Calculated properties

a Ti$_2$In$_5$ contact on AlN(10$\bar{1}$0) was studied in r2SCAN with HSE06 band edges (remark: this method failed its lab check), where its electron barrier height equals 2.30 eV and its hole barrier height equals 3.31 eV.
Pm-3m LaPb3(100) on I-42m Zr3GeO8(001) was studied in r2SCAN+rVV10, where its shortest distance across the interface equals 2.28 Å and its potential step due to the interface dipole equals -1.83 eV.
Within r2SCAN+rVV10 with HSE06 band edges, P$\bar{4}$m2 InGaP$_2$(001) [zincblende (100)] on top of I$\bar{4}$2d CdSnP$_2$(100), fit 4 (remark: not checked against measurements) is found to have a valence-band edge of the film above that of the substrate of -0.02 eV and a conduction-band edge of the film above that of the substrate of 0.56 eV.
a Pm$\bar{3}$m RuAl(100)/P6$_3$/mmc InGaO$_3$(11$\bar{2}$0) stack was studied in r2SCAN+rVV10 (remark: this method failed a lab check: work of separation), where its ideal work of separation (W$_{sep}$) equals 2.73 J m-2.
Within dielectric-dependent PBE0, an amorphous Ba$_{0.8}$Ti$_{0.2}$O$_{1.2}$ gate dielectric on GaN (remark: a learned potential made the glass) is found to have a calculated insulator bandgap E$_g$ of 4.648 eV.
Within HSE, Sn_Ga at the Au(001)/β-Ga$_2$O$_3$(100) interface (2.83×10¹⁴ per cm²) (remark: a lone dopant may differ; an idealized interface; the same calculation in r2SCAN failed its lab check on Si and Ge) is found to have an electron barrier height of 0.97 eV and a φ$_B$,p of 3.21 eV.
a Cmcm Pd$_3$S(110)/C2/c ZrMo$_2$O$_8$(001) stack was studied in r2SCAN+rVV10, where its shortest distance across the interface equals 2.04 Å and its potential step due to the interface dipole equals -0.51 eV.
the amorphous ZrO$_2$–InNi interface was studied in r²SCAN (remark: a learned potential made the glass; this method failed a lab check: effective work function on HfO₂), where its effective work function equals 4.096 eV.